Calculated properties

compound & functional & remark & result \\
\hline
one adsorbed tin atom at a step with a triangular microfacet (B type) on the (111) surface of iridium & transition-state theory on PBEsol with r2SCAN+rVV10's prefactor & the same calculation in r2SCAN+rVV10 missed its lab check on barriers; only a scale, as the barrier is under 3 kT & intralayer hop rate per path on the terrace, 400 °C 1.3e+11 s⁻¹ \\
a single Bi adatom at a B step (with a triangular microfacet) of Ag(111) & transition-state theory on RPBE with r2SCAN+rVV10's prefactor & the same calculation in r2SCAN+rVV10 missed its lab check on barriers; only a scale, as the barrier is under 3 kT & intralayer hop rate per path on the terrace, 25 °C 4.2e+11 s⁻¹; intralayer hop rate per path on the terrace, 100 °C 5.2e+11 s⁻¹; intralayer hop rate per path on the terrace, 250 °C 6.6e+11 s⁻¹; intralayer hop rate per path on the terrace, 400 °C 7.6e+11 s⁻¹ \\
a single Zr adatom at a B step (with a triangular microfacet) of Au(111) & transition-state theory on r2SCAN+rVV10 & this method missed its lab check on barriers; the prefactor is assumed, and may be tenfold off; only a scale, as the barrier is under 3 kT & intralayer hop rate per path on the terrace, 100 °C 5.4e+11 s⁻¹; intralayer hop rate per path on the terrace, 250 °C 1.6e+12 s⁻¹; intralayer hop rate per path on the terrace, 400 °C 3.2e+12 s⁻¹ \\
lone nickel adatom at a close-packed Ni(100) step & transition-state theory on RPBE & the same calculation in r2SCAN+rVV10 missed its lab check on barriers & intralayer hop rate per path on the terrace, 25 °C 3.1 s⁻¹; intralayer hop rate per path on the terrace, 100 °C 830 s⁻¹; intralayer hop rate per path on the terrace, 250 °C 480000 s⁻¹; intralayer hop rate per path on the terrace, 400 °C 1.6e+07 s⁻¹ \\